Calculated properties

ordered W$_{0.5}$Mo$_{0.5}$N in P-3m1 | DFT-PBEsol | density of states within about 0.2 eV of the Fermi level 0.454 states/eV per atom | mean Fermi velocity 7.157 10⁵ m/s
CrFeB$_{2}$ in Pmc2$_{1}$ | DFT (r2SCAN) | density of states within about 0.2 eV of the Fermi level 0.323 states/eV per atom | spin polarisation near the Fermi level 22.77 % | largest spin moment on one atom 2.164 μB
Ba$_{2}$NbPbO$_{6}$ in P4/mmm | DFT (LDA) | density of states within about 0.2 eV of the Fermi level 0.083 states/eV per atom
L12 Cu$_{3}$Al | DFT-PBEsol | density of states within about 0.2 eV of the Fermi level 0.306 states/eV per atom | mean Fermi velocity 10.22 10⁵ m/s | energy relative to the Pmmm structure -37.98 meV/atom
Heusler Ni$_{2}$MnSn | TPSS | density of states within about 0.2 eV of the Fermi level 0.618 states/eV per atom | mean Fermi velocity 4.654 10⁵ m/s | spin polarisation near the Fermi level -26.05 % | largest spin moment on one atom 3.584 μB
NiPdSi2 in P21/m | DFT-PBE | density of states within about 0.2 eV of the Fermi level 0.353 states/eV per atom
NbSiC$_{2}$ in P3m1 | LAK | density of states within about 0.2 eV of the Fermi level 0.312 states/eV per atom
Pt$_{2}$Pd$_{3}$Ge$_{2}$Sn$_{3}$ in P3m1, 6 GPa | optB88-vdW | density of states within about 0.2 eV of the Fermi level 0.443 states/eV per atom